{"compound": "reaction of MoOCl3F with HF to form MoOCl2F2 and HCl in the gas phase", "method": "ωB97X-D3(BJ)", "molar reaction entropy Δ_rS at T = 298 K and p = 1 bar [J/(mol K)]": -4.0, "ΔZPE of reaction [kJ mol⁻¹]": -3.9}
{"compound": "the gas-phase oxidative addition Pt(CH3)2(cod) + SiH2Cl2 → Pt(SiH2Cl)(CH3)2(cod)Cl", "system": "cod: 1,5-cyclooctadiene", "method": "ωB97X-D3(BJ)", "molar reaction entropy Δ_rS at T = 298 K and p = 1 bar [J/(mol K)]": -180.1, "ΔZPE of reaction [kJ mol⁻¹]": 10.4}
{"compound": "the gas-phase protolysis Mo((CH3)3CN)2Cl2 + CH3OH → Mo((CH3)3CN)2(CH3O)Cl + HCl", "method": "ωB97X-D3(BJ)", "molar reaction entropy Δ_rS at T = 298 K and p = 1 bar [J/(mol K)]": -13.5, "ΔZPE of reaction [kJ mol⁻¹]": -10.8}
{"compound": "gas-phase abstraction SiH(N(CH3)2)3 + Cl → SiH(N(CH2)(CH3))(N(CH3)2)2 + HCl", "method": "ωB97X-D3(BJ)", "molar reaction entropy Δ_rS at T = 298 K and p = 1 bar [J/(mol K)]": 34.6, "ΔZPE of reaction [kJ mol⁻¹]": -17.6}
{"compound": "gas-phase ligand exchange Ta((CH3)3CN)(N(CH3)2)3 + Al(CH3)3 → Ta((CH3)3CN)(N(CH3)2)2(CH3) + Al(N(CH3)2)(CH3)2", "method": "ωB97X-D3(BJ)", "molar reaction entropy Δ_rS at T = 298 K and p = 1 bar [J/(mol K)]": 9.8, "ΔZPE of reaction [kJ mol⁻¹]": 2.3}
{"compound": "the gas-phase ligand exchange NiH(tmeda)Cl + SiH4 → NiH2(tmeda) + SiH3Cl", "system": "tmeda: tetramethylethylenediamine", "method": "ωB97X-D3(BJ)", "remark": "a ground state's spin is unsure", "molar reaction entropy Δ_rS at T = 298 K and p = 1 bar [J/(mol K)]": -5.9, "ΔZPE of reaction [kJ mol⁻¹]": 4.6}
{"compound": "gas-phase ligand exchange via proton transfer MoF5 + (CH3)2NNH2 → Mo(CH3N(CH3)NH)F4 + HF", "method": "ωB97X-D3(BJ)", "molar reaction entropy Δ_rS at T = 298 K and p = 1 bar [J/(mol K)]": -46.9, "ΔZPE of reaction [kJ mol⁻¹]": -4.2}
{"compound": "the gas-phase ligand exchange Pt(CH3)F5 + Al(CH3)3 → Pt(CH3)2F4 + Al(CH3)2F", "method": "ωB97X-D3(BJ)", "remark": "a species has a lower, rearranged form; a species is a high-lying triplet, not what would really form", "molar reaction entropy Δ_rS at T = 298 K and p = 1 bar [J/(mol K)]": -14.0, "ΔZPE of reaction [kJ mol⁻¹]": 7.9}
{"compound": "vapor-phase conversion of RhCl3 into Rh(NH2)2Cl3 via N2H4 oxidative addition", "method": "ωB97X-D3(BJ)", "remark": "a ground state's spin is unsure", "molar reaction entropy Δ_rS at T = 298 K and p = 1 bar [J/(mol K)]": -187.1, "ΔZPE of reaction [kJ mol⁻¹]": 2.7}
{"compound": "reaction of HfI4 with HCOOH to form Hf(HCOO)I3 and HI in the gas phase", "method": "ωB97X-D3(BJ)", "molar reaction entropy Δ_rS at T = 298 K and p = 1 bar [J/(mol K)]": -1.1, "ΔZPE of reaction [kJ mol⁻¹]": -13.7}
{"compound": "reaction of Ti(CH3O)Cl3 with CH3OH to form Ti(CH3O)2Cl2 and HCl in the gas phase", "method": "ωB97X-D3(BJ)", "molar reaction entropy Δ_rS at T = 298 K and p = 1 bar [J/(mol K)]": -9.4, "ΔZPE of reaction [kJ mol⁻¹]": -10.6}
{"compound": "exchange reaction GeH2(CH2CH3)2(g) + Zn(C2H5)2(g) → GeH(CH2CH3)3(g) + ZnH(C2H5)(g)", "method": "ωB97X-D3(BJ)", "molar reaction entropy Δ_rS at T = 298 K and p = 1 bar [J/(mol K)]": -16.2, "ΔZPE of reaction [kJ mol⁻¹]": -0.9}
{"compound": "the gas-phase reaction Hf(CH3)2Cp2 + SiCl(OSiH3)3 → Hf(CH3)2CpCl + Si(OSiH3)3(cyclo[CHCHCHCHCH])", "system": "second reactant: a molecular model of a chloride; surface modeled: silica", "method": "ωB97X-D3(BJ)", "molar reaction entropy Δ_rS at T = 298 K and p = 1 bar [J/(mol K)]": 21.8, "ΔZPE of reaction [kJ mol⁻¹]": -6.2}
{"compound": "the gas-phase protolysis BBr(OCH3)2 + CH3OH → B(OCH3)3 + HBr", "method": "ωB97X-D3(BJ)", "molar reaction entropy Δ_rS at T = 298 K and p = 1 bar [J/(mol K)]": -31.9, "ΔZPE of reaction [kJ mol⁻¹]": -7.3}
{"compound": "the gas-phase ligand exchange Hf(CH3)3Cl + Al(CH3)3 → Hf(CH3)4 + Al(CH3)2Cl", "method": "ωB97X-D3(BJ)", "molar reaction entropy Δ_rS at T = 298 K and p = 1 bar [J/(mol K)]": -3.2, "ΔZPE of reaction [kJ mol⁻¹]": -2.3}
{"compound": "the gas-phase reaction Mo(cyclo[CH2CHCHCHCHCHCH])(CO)2 + Si(NH2)(OSiH3)3 → MoH(NHSi(OSiH3)3)(cyclo[CH2CHCHCHCHCHCH])(CO)2", "system": "second reactant: a molecular model of an amino group on oxide; surface modeled: silicon oxynitride", "method": "ωB97X-D3(BJ)", "remark": "a species has a lower, rearranged form; the path may end in a higher isomer of the product", "molar reaction entropy Δ_rS at T = 298 K and p = 1 bar [J/(mol K)]": -223.8, "ΔZPE of reaction [kJ mol⁻¹]": -0.6}
{"compound": "the gas-phase ligand exchange MoO2Br2 + In(CH3)3 → MoO2(CH3)Br + In(CH3)2Br", "method": "ωB97X-D3(BJ)", "molar reaction entropy Δ_rS at T = 298 K and p = 1 bar [J/(mol K)]": -0.5, "ΔZPE of reaction [kJ mol⁻¹]": 2.5}
{"compound": "gas-phase oxidative addition CuCp + HCl → CuHCpCl", "method": "ωB97X-D3(BJ)", "remark": "a species has a lower, rearranged form; the path may end in a higher isomer of the product; a species is a high-lying triplet, not what would really form", "molar reaction entropy Δ_rS at T = 298 K and p = 1 bar [J/(mol K)]": -91.0, "ΔZPE of reaction [kJ mol⁻¹]": -1.9}
{"compound": "the gas-phase abstraction SiCl(CH3)3 + GeH3 → Si(CH3)3 + GeH3Cl", "method": "ωB97X-D3(BJ)", "molar reaction entropy Δ_rS at T = 298 K and p = 1 bar [J/(mol K)]": 8.9, "ΔZPE of reaction [kJ mol⁻¹]": 4.5}
{"compound": "gas-phase reaction Cu[MeC(NMe)2] + CH3 → Cu(CH3NC(CH3)NCH2) + CH4", "system": "Me-amd: N,N'-dimethylacetamidinate", "method": "ωB97X-D3(BJ)", "molar reaction entropy Δ_rS at T = 298 K and p = 1 bar [J/(mol K)]": -18.9, "ΔZPE of reaction [kJ mol⁻¹]": 8.1}
{"compound": "the gas-phase addition RuO4 + HF → RuO3(OH)F", "method": "ωB97X-D3(BJ)", "remark": "a species has a lower, rearranged form", "molar reaction entropy Δ_rS at T = 298 K and p = 1 bar [J/(mol K)]": -123.1, "ΔZPE of reaction [kJ mol⁻¹]": 11.6}
{"compound": "exchange reaction Nb(CH3O)5(g) + AlCl3(g) → Nb(CH3O)4Cl(g) + Al(CH3O)Cl2(g)", "method": "ωB97X-D3(BJ)", "molar reaction entropy Δ_rS at T = 298 K and p = 1 bar [J/(mol K)]": 9.5, "ΔZPE of reaction [kJ mol⁻¹]": 2.5}
{"compound": "the gas-phase abstraction W((CH3)3CN)2(N(CH3)2)2 + CH3 → W((CH3)3CN)2(CH3NCH2)(N(CH3)2) + CH4", "method": "ωB97X-D3(BJ)", "molar reaction entropy Δ_rS at T = 298 K and p = 1 bar [J/(mol K)]": 9.8, "ΔZPE of reaction [kJ mol⁻¹]": 1.5}
{"compound": "the gas-phase ligand exchange WH2(O)F2 + BH3 → WH3(O)F + BH2F", "method": "ωB97X-D3(BJ)", "molar reaction entropy Δ_rS at T = 298 K and p = 1 bar [J/(mol K)]": 13.6, "ΔZPE of reaction [kJ mol⁻¹]": 4.0}
{"compound": "reaction of TaBr2F3 with HF to form TaBrF4 and HBr in the gas phase", "method": "ωB97X-D3(BJ)", "molar reaction entropy Δ_rS at T = 298 K and p = 1 bar [J/(mol K)]": 5.4, "ΔZPE of reaction [kJ mol⁻¹]": -4.7}
{"compound": "vapor-phase conversion of PtCl2(CO)2 into PtHCl2F(CO)2 via HF oxidative addition", "method": "ωB97X-D3(BJ)", "molar reaction entropy Δ_rS at T = 298 K and p = 1 bar [J/(mol K)]": -130.6, "ΔZPE of reaction [kJ mol⁻¹]": 3.8}
{"compound": "vapor-phase conversion of Pt(CH3)2(CO) into Pt(CH3)2Cl2(CO) via Cl2 oxidative addition", "method": "ωB97X-D3(BJ)", "molar reaction entropy Δ_rS at T = 298 K and p = 1 bar [J/(mol K)]": -153.0, "ΔZPE of reaction [kJ mol⁻¹]": 7.9}
{"compound": "reaction of Mo(OH)2F4 with H2O to form Mo(OH)3F3 and HF in the gas phase", "method": "ωB97X-D3(BJ)", "molar reaction entropy Δ_rS at T = 298 K and p = 1 bar [J/(mol K)]": -10.2, "ΔZPE of reaction [kJ mol⁻¹]": -1.1}
{"compound": "gas-phase abstraction from WO2Cl2 by SiCl3 to form WO2Cl and SiCl4", "method": "ωB97X-D3(BJ)", "molar reaction entropy Δ_rS at T = 298 K and p = 1 bar [J/(mol K)]": -4.0, "ΔZPE of reaction [kJ mol⁻¹]": 0.2}
{"compound": "reaction of ZrCl4 with PH3 to form Zr(PH2)Cl3 and HCl in the gas phase", "method": "ωB97X-D3(BJ)", "molar reaction entropy Δ_rS at T = 298 K and p = 1 bar [J/(mol K)]": 21.9, "ΔZPE of reaction [kJ mol⁻¹]": -6.2}
{"compound": "insertion Ti(CH3)Cl3(g) + SiCl2(g) → Ti(SiCl2CH3)Cl3(g)", "method": "ωB97X-D3(BJ)", "molar reaction entropy Δ_rS at T = 298 K and p = 1 bar [J/(mol K)]": -169.0, "ΔZPE of reaction [kJ mol⁻¹]": 10.0}
{"compound": "vapor-phase conversion of NiCl2 into Ni(C2H5)Cl2I via CH3CH2I oxidative addition", "method": "ωB97X-D3(BJ)", "remark": "spin-contaminated; a ground state's spin is unsure; a species has a lower, rearranged form", "molar reaction entropy Δ_rS at T = 298 K and p = 1 bar [J/(mol K)]": -131.1, "ΔZPE of reaction [kJ mol⁻¹]": -2.2}